Simulation summary

HfWB2 (space group Amm2) / v2-sregTM (remark: doubtful) / average band velocity magnitude at EF: 4.781 10⁵ m/s
L12 Ni3Sn, +1% biaxial strain in (001), no Poisson relaxation / PBEsol / average band velocity magnitude at EF: 1.465 10⁵ m/s / elastic strain energy: 2.978 meV per atom / mean biaxial stress (tension positive): 3.969 GPa
MgSc2Fe (space group P4/mmm, no. 123), -1% biaxial strain parallel to (001) / LDA (remark: doubtful) / average band velocity magnitude at EF: 3.714 10⁵ m/s
L10 AuCu (space group P4/mmm, no. 123), +1.6% uniaxial strain parallel to [110] / r2SCAN (remark: doubtful) / average band velocity magnitude at EF: 10.39 10⁵ m/s